Relaxed structures from a DFT study of Ga on As's site at the Ga core of the perfect 60° dislocation in GaAs (F-43m)

They can include metastable forms and reference structures, such as a clean host or a free molecule. Learned potentials proposed many of the starting structures, and made any amorphous part.

The defect in the dipole's cell (As287Ga289, charge +2), relaxed in r2SCAN:
576
Lattice="18.9511 -19.7375 -0.8986 22.6495 19.7375 0.508 0 0 16.0337" pbc="T T T"
As 23.032 -3.7 -0.003
Ga 18.345 -2.873 -0.016
Ga 25.345 -2.868 -0.007
Ga 23.195 -6.167 0.131
As 16.1 -3.741 0.079
As 20.631 -16.86 0.223
Ga 23.014 -16.025 0.213
As 23.185 -13.559 0.241
As 25.607 -10.279 0.227
Ga 20.935 -9.447 0.223
As 20.884 -6.983 0.157
As 27.961 -6.933 0.195
Ga 16.275 -6.182 0.222
As 30.338 -3.463 0.155
Ga 16.119 -16.026 0.289
As 16.279 -13.571 0.345
Ga 25.551 -12.769 0.251
Ga 18.583 -12.734 0.277
As 18.629 -10.276 0.274
Ga 27.955 -9.451 0.263
Ga 30.304 -6.014 0.256
Ga 14.075 -9.462 0.397
As 14.015 -7.041 0.396
Ga 11.639 -3.003 0.415
As 11.131 -0.63 0.383
As 11.788 -10.263 0.531
Ga 32.864 -2.769 0.47
Ga 9.472 -6.357 0.629
As 7.159 -7.04 0.734
As 40.393 -0.433 0.682
As 9.465 -3.976 0.757
As 33.487 -0.327 0.824
Ga 35.924 0.447 0.753
Ga 5.158 -2.849 0.886
As 36.457 2.878 0.868
Ga 34.449 7.073 0.989
As 5.69 -0.434 1.082
Ga 8.118 0.338 1.073
Ga 1.169 0.443 1.06
As 8.815 2.744 1.141
Ga 32.135 4.014 1.077
As 32.133 6.395 1.087
As 29.928 3.102 1.168
As 11.315 5.994 1.248
Ga 27.583 7.058 1.22
Ga 29.814 10.291 1.172
Ga 11.356 3.448 1.264
As 25.332 6.174 1.338
Ga 13.653 6.911 1.322
As 13.659 9.428 1.27
As 27.529 9.485 1.253
Ga 22.972 10.278 1.348
Ga 25.323 13.594 1.345
Ga 25.481 3.725 1.386
As 18.412 6.145 1.4
Ga 20.717 6.977 1.395
As 20.669 9.44 1.375
Ga 16.003 10.254 1.351
As 16.062 12.739 1.361
As 23.022 12.738 1.386
Ga 18.413 13.554 1.402
As 25.491 16.047 1.432
As 14.45 -0.534 1.541
As 16.262 2.832 1.454
As 23.24 2.851 1.482
Ga 18.568 3.68 1.479
As 18.599 16.026 1.464
Ga 20.972 16.863 1.476
As 21.413 -0.436 1.718
As 28.321 -0.373 1.728
Ga 16.687 0.387 1.655
Ga 23.691 0.413 1.673
As 19.527 -3.708 2.01
As 26.618 -3.663 2.044
Ga 21.811 -2.879 1.968
Ga 14.932 -2.916 2.064
Ga 28.969 -2.791 2.092
Ga 30.289 0.902 2.111
Ga 19.528 -16.02 2.236
Ga 22.04 -12.732 2.246
As 22.096 -10.266 2.23
Ga 24.428 -9.455 2.221
As 17.427 -7.002 2.227
As 24.395 -6.978 2.152
Ga 19.709 -6.165 2.152
Ga 26.725 -6.144 2.174
As 17.192 -16.881 2.281
As 19.709 -13.561 2.275
As 29.119 -10.328 2.287
Ga 17.49 -9.45 2.282
As 31.477 -6.903 2.296
Ga 15.187 -12.716 2.362
As 15.204 -10.282 2.386
Ga 12.872 -6.249 2.416
As 12.743 -3.838 2.401
Ga 33.851 -6.132 2.453
As 34.001 -3.64 2.505
Ga 10.639 -9.502 2.555
As 10.613 -7.106 2.609
Ga 36.433 -2.871 2.582
As 36.962 -0.437 2.744
Ga 39.337 0.422 2.706
Ga 6.067 -6.197 2.76
Ga 8.452 -3.082 2.8
As 6.149 -3.767 2.868
Ga 32.571 0.757 2.87
Ga 35.477 3.806 2.893
As 33.189 3.104 3.019
As 35.545 6.227 2.967
As 9.036 -0.717 3.101
As 2.243 -0.411 3.063
Ga 4.626 0.441 3.085
As 5.192 2.865 3.115
Ga 7.645 3.621 3.14
Ga 30.993 7.139 3.111
Ga 28.77 3.914 3.163
As 7.756 6.11 3.162
As 28.719 6.32 3.227
Ga 10.139 6.883 3.23
As 30.963 9.537 3.161
As 12.672 2.706 3.306
As 14.884 6.113 3.349
Ga 24.171 7 3.346
As 24.114 9.452 3.343
Ga 12.49 10.305 3.251
Ga 26.393 10.308 3.269
As 26.421 12.746 3.33
Ga 13.149 0.241 3.426
As 26.613 2.905 3.407
Ga 14.997 3.631 3.417
As 21.892 6.153 3.401
Ga 17.213 6.955 3.394
As 17.183 9.431 3.362
Ga 19.508 10.26 3.38
As 19.565 12.73 3.404
Ga 21.892 13.564 3.4
As 19.782 2.852 3.506
Ga 22.059 3.695 3.473
As 22.081 16.026 3.474
Ga 24.415 16.892 3.451
As 17.917 -0.442 3.701
As 24.841 -0.441 3.746
Ga 20.188 0.406 3.683
Ga 27.063 0.484 3.669
As 23.023 -3.71 4.003
Ga 18.343 -2.875 3.991
Ga 25.335 -2.878 4
Ga 23.189 -6.175 4.139
As 16.099 -3.744 4.086
As 20.632 -16.86 4.235
Ga 23.014 -16.025 4.224
As 25.607 -10.279 4.236
Ga 20.932 -9.451 4.231
As 20.879 -6.989 4.165
As 27.96 -6.932 4.204
Ga 16.273 -6.185 4.23
As 30.339 -3.456 4.178
Ga 16.12 -16.032 4.299
As 23.186 -13.559 4.251
Ga 25.552 -12.769 4.26
Ga 18.58 -12.737 4.285
As 18.626 -10.28 4.282
Ga 27.956 -9.451 4.273
Ga 30.304 -6.013 4.269
As 16.276 -13.576 4.352
Ga 14.072 -9.469 4.403
As 14.013 -7.046 4.402
Ga 11.639 -3 4.424
As 11.131 -0.628 4.392
As 11.787 -10.275 4.534
Ga 32.864 -2.757 4.508
Ga 9.472 -6.353 4.638
As 7.157 -7.031 4.743
As 40.398 -0.435 4.709
As 9.465 -3.973 4.765
As 33.494 -0.332 4.8
Ga 35.896 0.446 4.753
Ga 5.155 -2.849 4.896
As 36.459 2.869 4.878
Ga 32.141 3.986 5.044
Ga 34.447 7.057 4.988
As 5.686 -0.434 5.093
Ga 8.115 0.339 5.082
Ga 1.171 0.442 5.077
As 8.814 2.745 5.15
As 32.133 6.373 5.087
As 29.904 3.128 5.154
Ga 27.554 7.1 5.235
Ga 29.81 10.301 5.181
Ga 11.357 3.448 5.272
As 11.315 5.995 5.255
Ga 13.655 6.912 5.329
As 13.66 9.431 5.276
As 27.517 9.516 5.264
Ga 25.454 3.738 5.401
As 18.416 6.142 5.41
As 25.317 6.185 5.351
Ga 20.721 6.976 5.405
As 20.672 9.441 5.384
Ga 16.002 10.261 5.354
Ga 22.975 10.278 5.358
As 23.022 12.739 5.396
As 16.06 12.752 5.364
Ga 18.416 13.553 5.414
Ga 25.324 13.591 5.354
As 25.489 16.045 5.443
As 14.455 -0.534 5.549
As 16.266 2.831 5.463
As 23.218 2.855 5.497
Ga 18.574 3.677 5.491
As 18.604 16.021 5.487
Ga 20.976 16.862 5.491
As 21.37 -0.444 5.735
As 28.281 -0.373 5.728
Ga 16.694 0.387 5.663
Ga 23.628 0.414 5.705
As 19.521 -3.714 6.018
Ga 21.803 -2.885 5.976
As 26.606 -3.668 6.053
Ga 14.933 -2.916 6.072
Ga 28.951 -2.789 6.103
Ga 30.25 0.914 6.063
Ga 19.524 -16.023 6.246
As 22.093 -10.269 6.238
Ga 24.425 -9.459 6.229
As 17.423 -7.007 6.235
As 24.391 -6.982 6.16
Ga 19.704 -6.17 6.16
Ga 26.72 -6.149 6.183
As 17.188 -16.885 6.293
As 19.706 -13.563 6.283
Ga 22.037 -12.735 6.254
As 29.118 -10.331 6.296
Ga 17.486 -9.455 6.289
As 31.476 -6.909 6.305
Ga 15.18 -12.723 6.367
As 15.2 -10.287 6.393
Ga 12.873 -6.25 6.422
As 12.745 -3.838 6.408
Ga 33.849 -6.137 6.466
As 33.997 -3.647 6.527
Ga 10.64 -9.504 6.557
As 10.614 -7.107 6.614
Ga 36.426 -2.87 6.6
Ga 39.311 0.42 6.723
Ga 6.068 -6.195 6.77
Ga 8.453 -3.081 6.809
As 36.923 -0.432 6.762
Ga 32.537 0.727 6.831
As 6.151 -3.766 6.876
Ga 35.457 3.793 6.895
As 33.168 3.081 7.01
As 35.538 6.217 6.971
As 9.039 -0.717 7.108
As 2.236 -0.412 7.082
Ga 4.622 0.44 7.099
As 5.19 2.863 7.126
Ga 7.643 3.619 7.149
Ga 28.737 3.952 7.14
Ga 30.992 7.14 7.103
As 7.755 6.108 7.171
As 28.707 6.35 7.222
Ga 10.138 6.88 7.239
As 30.963 9.539 7.162
As 12.672 2.705 7.314
Ga 12.489 10.3 7.259
Ga 26.391 10.312 7.291
As 26.421 12.748 7.345
Ga 13.152 0.241 7.433
As 26.601 2.908 7.409
Ga 14.998 3.63 7.424
As 14.885 6.112 7.356
As 21.892 6.154 7.416
Ga 17.214 6.955 7.399
Ga 24.171 7.001 7.365
As 17.183 9.432 7.365
As 24.114 9.453 7.357
Ga 19.508 10.261 7.39
As 19.564 12.732 7.419
Ga 21.892 13.565 7.411
As 19.784 2.852 7.524
Ga 22.062 3.697 7.496
As 22.076 16.027 7.492
Ga 24.411 16.89 7.463
As 17.913 -0.442 7.719
Ga 20.182 0.407 7.71
Ga 27.034 0.482 7.67
As 24.817 -0.442 7.75
As 23.015 -3.713 8.012
Ga 18.344 -2.875 8.001
Ga 25.323 -2.88 8.009
Ga 23.184 -6.178 8.147
As 16.099 -3.744 8.096
As 20.623 -16.862 8.246
Ga 23.009 -16.028 8.234
As 25.603 -10.284 8.244
Ga 20.929 -9.454 8.239
As 20.875 -6.992 8.173
As 27.954 -6.941 8.212
Ga 16.274 -6.184 8.238
As 30.327 -3.475 8.18
Ga 16.109 -16.033 8.305
As 23.182 -13.562 8.259
Ga 25.549 -12.773 8.269
Ga 18.576 -12.739 8.292
As 18.623 -10.282 8.289
Ga 27.952 -9.458 8.281
Ga 30.296 -6.028 8.278
As 16.271 -13.578 8.359
Ga 14.074 -9.466 8.41
As 14.014 -7.044 8.41
Ga 11.641 -3.001 8.431
As 11.134 -0.628 8.398
As 11.788 -10.269 8.539
Ga 32.841 -2.787 8.535
Ga 9.474 -6.355 8.645
As 40.359 -0.43 8.734
As 7.159 -7.034 8.75
As 9.466 -3.974 8.772
As 33.421 -0.345 8.801
Ga 35.85 0.441 8.786
Ga 5.159 -2.85 8.905
As 36.448 2.863 8.881
Ga 32.137 4.007 9.019
Ga 34.446 7.065 8.989
As 5.692 -0.436 9.1
Ga 8.119 0.338 9.09
Ga 1.149 0.442 9.094
As 29.877 3.211 9.126
As 32.131 6.391 9.084
As 8.815 2.744 9.158
Ga 29.813 10.297 9.188
Ga 11.357 3.446 9.279
As 11.315 5.992 9.263
Ga 13.654 6.907 9.336
Ga 27.567 7.083 9.26
As 13.66 9.423 9.282
As 27.524 9.503 9.281
Ga 25.482 3.733 9.428
As 18.413 6.145 9.419
As 25.325 6.181 9.367
Ga 20.719 6.976 9.416
As 20.671 9.44 9.394
Ga 16.003 10.253 9.36
Ga 22.974 10.278 9.37
As 16.06 12.739 9.371
As 23.023 12.737 9.405
Ga 18.41 13.559 9.427
Ga 25.325 13.59 9.366
As 16.263 2.832 9.473
As 23.239 2.856 9.516
Ga 18.57 3.68 9.502
As 18.584 16.032 9.513
As 25.493 16.043 9.452
Ga 20.959 16.864 9.506
As 14.451 -0.533 9.559
As 28.262 -0.395 9.696
Ga 16.689 0.387 9.677
Ga 23.66 0.416 9.735
As 21.392 -0.438 9.758
Ga 30.205 0.953 9.842
As 19.525 -3.71 10.029
Ga 21.808 -2.881 9.989
As 26.595 -3.675 10.058
Ga 14.934 -2.915 10.081
Ga 28.941 -2.818 10.103
As 22.089 -10.271 10.246
Ga 24.421 -9.463 10.237
As 17.424 -7.005 10.244
As 24.385 -6.987 10.168
Ga 19.707 -6.167 10.169
Ga 26.714 -6.158 10.19
As 17.169 -16.885 10.305
Ga 19.513 -16.024 10.256
As 19.7 -13.564 10.292
Ga 22.033 -12.737 10.263
As 29.114 -10.339 10.304
Ga 17.487 -9.453 10.297
As 31.472 -6.93 10.309
Ga 15.177 -12.722 10.373
As 15.2 -10.285 10.401
Ga 12.874 -6.249 10.431
As 12.745 -3.837 10.416
Ga 33.844 -6.151 10.467
Ga 10.644 -9.502 10.565
As 10.615 -7.106 10.623
As 33.96 -3.678 10.555
Ga 36.375 -2.861 10.623
Ga 6.07 -6.199 10.779
Ga 8.455 -3.083 10.817
As 36.822 -0.408 10.832
Ga 39.252 0.424 10.75
Ga 32.409 0.765 10.79
As 6.153 -3.769 10.885
Ga 35.447 3.795 10.893
As 33.151 3.09 10.986
As 35.533 6.221 10.972
As 9.039 -0.718 11.117
As 2.244 -0.414 11.081
Ga 4.627 0.439 11.102
As 5.191 2.862 11.133
Ga 31.002 7.144 11.112
Ga 7.644 3.618 11.156
Ga 28.81 3.918 11.209
As 7.753 6.105 11.179
As 28.73 6.324 11.25
Ga 10.136 6.876 11.246
As 30.967 9.541 11.171
As 12.67 2.705 11.323
Ga 12.486 10.289 11.264
Ga 26.396 10.306 11.303
Ga 13.149 0.241 11.443
As 26.653 2.893 11.429
Ga 14.995 3.631 11.434
As 14.883 6.113 11.366
As 21.893 6.154 11.425
Ga 17.211 6.956 11.41
Ga 24.173 7.002 11.374
As 17.18 9.433 11.376
As 24.116 9.453 11.366
Ga 19.506 10.259 11.397
As 19.565 12.727 11.423
As 26.423 12.744 11.355
Ga 21.891 13.562 11.418
As 19.784 2.854 11.531
Ga 22.064 3.696 11.504
As 22.08 16.023 11.493
Ga 24.414 16.889 11.469
As 17.916 -0.44 11.728
Ga 20.186 0.408 11.72
Ga 27.143 0.466 11.717
As 24.891 -0.43 11.779
As 23.027 -3.705 12.022
Ga 18.346 -2.873 12.01
Ga 25.34 -2.874 12.026
As 16.1 -3.741 12.105
As 20.626 -16.862 12.25
Ga 23.009 -16.028 12.239
Ga 20.933 -9.448 12.248
As 20.881 -6.986 12.183
As 27.937 -6.965 12.219
Ga 16.276 -6.181 12.247
Ga 23.191 -6.171 12.157
As 30.281 -3.555 12.173
Ga 16.111 -16.015 12.319
As 23.179 -13.564 12.267
Ga 25.545 -12.778 12.277
Ga 18.579 -12.732 12.301
As 18.627 -10.275 12.299
As 25.596 -10.292 12.253
Ga 27.942 -9.472 12.289
Ga 30.273 -6.069 12.277
As 16.272 -13.563 12.37
Ga 14.078 -9.462 12.419
As 14.016 -7.04 12.419
Ga 11.64 -3.002 12.44
As 11.133 -0.63 12.408
As 11.793 -10.263 12.549
Ga 32.724 -2.781 12.516
Ga 9.474 -6.356 12.654
As 40.383 -0.436 12.714
As 7.16 -7.038 12.761
As 9.466 -3.975 12.782
Ga 33.22 -0.416 12.77
Ga 5.159 -2.851 12.912
Ga 35.698 0.55 12.853
As 36.438 2.914 12.904
Ga 32.165 4.028 13.01
Ga 34.461 7.072 12.998
As 5.692 -0.436 13.107
Ga 8.119 0.337 13.098
Ga 1.163 0.442 13.086
Ga 30.78 0.725 13.146
As 32.146 6.405 13.096
As 8.814 2.743 13.166
As 29.987 3.062 13.156
Ga 29.816 10.293 13.199
Ga 11.356 3.447 13.289
As 11.314 5.993 13.272
Ga 13.652 6.91 13.346
Ga 27.578 7.074 13.273
As 13.657 9.426 13.294
As 27.528 9.496 13.292
Ga 25.487 3.73 13.413
As 18.412 6.145 13.427
As 25.33 6.179 13.371
Ga 20.718 6.977 13.423
As 20.67 9.44 13.401
Ga 16 10.257 13.371
Ga 22.973 10.277 13.377
As 16.056 12.743 13.381
As 23.023 12.737 13.413
Ga 18.41 13.552 13.428
Ga 25.325 13.59 13.373
As 16.262 2.832 13.481
As 23.245 2.853 13.518
Ga 18.569 3.68 13.509
As 18.594 16.02 13.497
As 25.493 16.043 13.458
Ga 20.966 16.859 13.504
As 14.45 -0.534 13.568
As 28.58 -0.335 13.684
Ga 16.688 0.388 13.684
Ga 23.675 0.413 13.738
As 21.403 -0.436 13.76
As 19.528 -3.706 14.037
Ga 21.813 -2.878 13.996
As 26.618 -3.656 14.072
Ga 14.932 -2.916 14.09
Ga 28.964 -2.785 14.094
Ga 24.427 -9.455 14.247
As 24.396 -6.976 14.178
Ga 19.711 -6.162 14.178
Ga 26.727 -6.143 14.199
As 17.183 -16.882 14.305
Ga 19.522 -16.021 14.26
As 19.705 -13.561 14.299
Ga 22.037 -12.733 14.271
As 22.094 -10.266 14.256
As 29.116 -10.335 14.313
Ga 17.494 -9.445 14.308
As 17.428 -6.998 14.253
As 31.474 -6.917 14.32
Ga 15.194 -12.703 14.39
As 15.207 -10.271 14.413
Ga 12.873 -6.251 14.44
As 12.744 -3.839 14.426
Ga 33.852 -6.145 14.487
As 33.984 -3.667 14.506
Ga 10.642 -9.508 14.576
As 10.614 -7.11 14.633
Ga 36.405 -2.868 14.601
As 36.909 -0.422 14.736
Ga 39.303 0.423 14.721
Ga 6.069 -6.199 14.787
Ga 8.453 -3.083 14.826
As 6.151 -3.769 14.893
Ga 32.921 0.826 14.856
Ga 35.477 3.85 14.929
As 33.16 3.201 15.046
As 35.547 6.262 14.997
As 9.037 -0.718 15.126
As 2.245 -0.412 15.084
Ga 4.627 0.44 15.108
As 5.191 2.863 15.14
Ga 30.999 7.128 15.127
Ga 7.644 3.619 15.165
Ga 28.827 3.836 15.182
As 7.754 6.107 15.187
As 28.745 6.263 15.237
As 30.966 9.528 15.182
As 12.67 2.705 15.331
Ga 10.137 6.879 15.256
Ga 12.487 10.298 15.278
Ga 26.395 10.307 15.307
As 26.644 2.894 15.417
Ga 14.994 3.631 15.442
As 14.882 6.114 15.374
As 21.892 6.154 15.43
Ga 17.21 6.957 15.417
Ga 24.173 6.998 15.377
As 17.18 9.433 15.385
As 24.116 9.451 15.372
Ga 19.505 10.259 15.405
As 19.564 12.727 15.429
As 26.422 12.744 15.362
Ga 21.891 13.563 15.425
Ga 13.148 0.241 15.451
As 19.785 2.853 15.535
Ga 22.064 3.697 15.502
As 22.081 16.024 15.497
Ga 24.415 16.891 15.474
Ga 27.226 0.493 15.633
As 17.916 -0.44 15.733
As 24.953 -0.421 15.746
Ga 20.187 0.407 15.721
